{"formula": "trigonal CoPdSb2 (10-10) surface", "sg": "P-3m1", "case": "17.1 Å thick film", "xc": "HSE06", "calculated Eg [eV]": 0.00}
{"formula": "SrTeO4", "sg": "P2/c", "case": "(010) surface, 6.0 Å film", "xc": "PBEsol", "surface energy γ [J m-2]": 0.44}
{"formula": "cubic copper(I) tetracyanoborate", "sg": "P-43m", "case": "Ag replacing Cu, on 1 of 4 sublattice sites", "xc": "r2SCAN+D3(BJ)-ATM", "substitution energy E_sub [eV]": 1.06}
{"formula": "rhombohedral CsClF6 (11-20) surface", "sg": "R-3", "case": "11.8 Å thick film", "xc": "HSEsol", "E_vac − E_VBM [eV]": 8.70}
{"formula": "monoclinic Mo2SSe2Te", "sg": "C2/m", "case": "2D form, layer number N = 1", "xc": "r2SCAN", "remark": "doubtful", "E_vac − E_VBM [eV]": 5.08}
{"formula": "cubic Mn4CuS8 (001) surface", "sg": "F-43m", "case": "9.2 Å thick film", "xc": "WC", "remark": "not the ground state; doubtful: it includes the strain energy of another functional's geometry", "surface energy γ [J m-2]": 0.51}
{"formula": "orthorhombic Sc2PdCuAl4 (010) surface", "sg": "Amm2", "case": "10.3 Å thick film", "xc": "PBEsol", "workfunction [eV]": 4.29}
{"formula": "monoclinic Sr2InSbO6", "sg": "P2_1/c", "case": "Cl replacing O (site 3 of 3), on 1 of 24 sublattice sites", "xc": "r2SCAN+D3(BJ)", "substitution energy E_sub [eV]": 3.74}
{"formula": "tetragonal AgCuSb (100) surface", "sg": "P4/nmm", "case": "12.5 Å thick film", "xc": "LDA", "remark": "doubtful: it includes the strain energy of another functional's geometry", "surface energy γ [J m-2]": 0.92}
{"formula": "monoclinic CoNi4Cu2", "sg": "C2/m", "xc": "r2SCAN", "magnetic moment [μB/atom]": 0.62}
{"formula": "monoclinic Rb2PdCl4F2", "sg": "C2/m", "case": "Ba replacing Rb, on 1 of 8 sublattice sites", "xc": "r2SCAN", "remark": "doubtful: the moment doesn't fit the electron count, so bands are partly filled on this k-mesh", "net magnetic moment of the simulation cell (spin only) [μB]": 0.556, "maximum local spin moment [μB]": 0.083}
{"formula": "tetragonal LaMnRuP2 (100) surface", "sg": "I-4m2", "case": "4.0 Å thick film", "xc": "PBEsol+SOC", "density of states within about 0.2 eV of the Fermi energy [states/eV per atom]": 0.577, "maximum local spin moment [μB]": 2.007, "magnitude of the largest atomic orbital magnetic moment [μB]": 0.020}
{"formula": "NbNiSi", "sg": "Pnma", "case": "(001) surface, 3.5 Å film", "xc": "SG4", "remark": "doubtful: it includes the strain energy of another functional's geometry", "surface energy γ [J m-2]": 2.77}
{"formula": "monoclinic Sn2Ge5Si", "sg": "Cm", "case": "neutral Si antisite on the Sn site (next to 1 Ge, 2 Si and 1 Sn), pure-element reservoirs, 32-atom supercell", "xc": "PBEsol", "remark": "doubtful: it relaxed to a cell whose proportions differ from the given one's by over 8%", "energy of formation [eV]": -0.11}
{"formula": "orthorhombic ZrNb2Ti3Ge2Si", "sg": "Amm2", "xc": "PET-MAD-S 1.6 (machine-learned potential)", "formation energy from the elements [eV atom⁻¹]": -0.73}
{"formula": "hexagonal Mg2RuGa (10-10) surface", "sg": "P6_3/mmc", "case": "14.9 Å thick film", "xc": "optB88-vdW", "remark": "doubtful: it includes the strain energy of another functional's geometry", "surface energy γ [J m-2]": 1.57}
{"formula": "orthorhombic Hf3Co4Ge2Si2", "sg": "Immm", "xc": "PBEsol", "density of states within about 0.4 eV of the Fermi energy [states/eV per atom]": 0.642}
{"formula": "cubic FeNbF6", "sg": "Fm-3m", "xc": "PBEsol", "density of states within about 0.4 eV of the Fermi energy [states/eV per atom]": 0.566, "degree of spin polarisation around EF [%]": -98.69, "maximum local spin moment [μB]": 3.456}
{"formula": "Zr3NbBi", "case": "thin (001)-oriented layer, thickness ≈ 11 Å, indices referred to the ordered cell, Sn substituted for the outermost Bi", "xc": "PBEsol", "workfunction [eV]": 4.40}
{"formula": "monoclinic Sc5S2", "sg": "C2/c", "xc": "SevenNet-0 (machine-learned potential)", "B0 [GPa]": 81}
{"formula": "tetragonal RhPtNi2", "sg": "P4mm", "xc": "PET-OMat-S (machine-learned potential)", "formation energy from the elements [eV atom⁻¹]": 0.01}
{"formula": "γ-tellurium(IV) oxide", "case": "Co replacing Te, on 1 of 8 sublattice sites", "xc": "mBEEF", "net magnetic moment of the simulation cell (spin only) [μB]": 5, "maximum local spin moment [μB]": 3.040}
{"formula": "HfPtS2Se2", "sg": "P-3m1", "case": "Sb substituting for Se, 1 in 8", "xc": "r2SCAN+rVV10", "net magnetic moment of the simulation cell (spin only) [μB]": 1, "maximum local spin moment [μB]": 0.281}
{"formula": "rhombohedral Sc4RhPdGa2", "sg": "R-3m", "case": "Nb replacing Sc (next to 4 Ga, 3 Pd and 1 Rh), on 1 of 16 sublattice sites", "xc": "r2SCAN+SOC", "density of states within about 0.4 eV of the Fermi energy [states/eV per atom]": 0.564}
{"formula": "hexagonal La2CrAl3 (10-10) surface", "sg": "P6_3/mmc", "case": "9.9 Å thick film", "xc": "r2SCAN+rVV10", "magnetic moment [μB/atom]": 0.54}
{"formula": "cadmium diiodide", "case": "2D form", "xc": "HSE06", "E_vac − E_VBM [eV]": 7.04}
{"formula": "monoclinic germanium oxide (001) surface", "sg": "C2/m", "case": "15.1 Å thick film", "xc": "r2SCAN", "E_vac − E_VBM [eV]": 8.67}
{"formula": "C15 ScIr2", "case": "neutral Ir antisite on the Sc site, 24-atom cell, Ir-rich growth conditions", "xc": "TPSS", "remark": "doubtful: it includes the strain energy of another functional's geometry", "energy of formation [eV]": 1.40}
{"formula": "MgScGa", "sg": "Pnma", "case": "(100) surface, 13.0 Å film", "xc": "TM", "remark": "doubtful: it includes the strain energy of another functional's geometry", "surface energy γ [J m-2]": 1.54}
{"formula": "Pt2Ag3", "sg": "I4/mmm", "case": "(101) surface, 5.5 Å film", "xc": "r2SCAN+SOC", "remark": "doubtful: it includes the strain energy of another functional's geometry", "surface energy γ [J m-2]": 1.42}
{"formula": "tetragonal TiPd8 (001) surface", "sg": "I4/mmm", "case": "3.9 Å thick film", "xc": "PBEsol", "surface energy γ [J m-2]": 1.96}
{"formula": "orthorhombic Ti2NbAl3", "sg": "Cmmm", "xc": "PBEsol+DMFT", "long-time d-shell moment in the paramagnet (maximum over sites) [μB]": 0.230, "largest equal-time local magnetic moment of any d shell [μB]": 1.725}